Calculated properties

YIrSi3 (yttrium iridium silicide) (I4mm) / r²SCAN / density ρ 7.12 g/cm³ / formation energy with respect to competing phases 5 meV per atom / atomisation energy per atom 5.88 eV/atom / DOS at the Fermi level 0.25 per eV per atom
zinc-blende CdSe (F-43m) / PBEsol / density ρ 5.65 g/cm³ / formation energy with respect to competing phases -326 meV per atom; vs observed: density = 5.7 g/cm³ (zincblende, 300 K)
Bi4GeTe7 (P-3m1) / r2SCAN+rVV10 / density ρ 7.44 g/cm³ / formation energy with respect to competing phases 11 meV per atom / atomisation energy per atom 2.87 eV/atom; vs observed: density = 7.61 g/cm³ (hexagonal)
BiScTe3 (bismuth scandium telluride) (R3m) / rev-vdW-DF2 / density ρ 6.60 g/cm³ / formation energy with respect to competing phases 24 meV per atom
La3IrO7 (lanthanum iridium oxide) (Cmcm) / r²SCAN / density ρ 7.50 g/cm³ / formation energy with respect to competing phases -3 meV per atom / atomisation energy per atom 6.39 eV/atom
Gd-Y-Ni compound GdY2Ni9 (R-3m) / r²SCAN / density ρ 8.44 g/cm³ / formation energy with respect to competing phases 1 meV per atom / atomisation energy per atom 4.85 eV/atom / DOS at the Fermi level 0.73 per eV per atom
Ge2Sb2Se5 (P-3m1) / r2SCAN+rVV10 / density ρ 5.81 g/cm³ / formation energy with respect to competing phases 41 meV per atom / atomisation energy per atom 3.25 eV/atom
Nb3Be3B (Imm2) / r²SCAN / density ρ 6.29 g/cm³ / formation energy with respect to competing phases 30 meV per atom / atomisation energy per atom 5.66 eV/atom / DOS at the Fermi level 0.45 per eV per atom
Na2PtH2F8 (C2/m) / r²SCAN / density ρ 4.42 g/cm³ / formation energy with respect to competing phases -10 meV per atom / atomisation energy per atom 3.62 eV/atom
Fe4Ti2O9 (iron titanium oxide) (Cc) / r²SCAN / density ρ 5.02 g/cm³ / formation energy with respect to competing phases 34 meV per atom / atomisation energy per atom 5.83 eV/atom
CaY15Pt16P16 (calcium yttrium platinum phosphide) (Fmm2) / r²SCAN / density ρ 9.05 g/cm³ / formation energy with respect to competing phases 3 meV per atom / atomisation energy per atom 5.85 eV/atom / DOS at the Fermi level 0.37 per eV per atom
Ag2MgSiSe4 (Pmn21) / r2SCAN+rVV10 / density ρ 4.91 g/cm³ / formation energy with respect to competing phases 37 meV per atom / atomisation energy per atom 3.56 eV/atom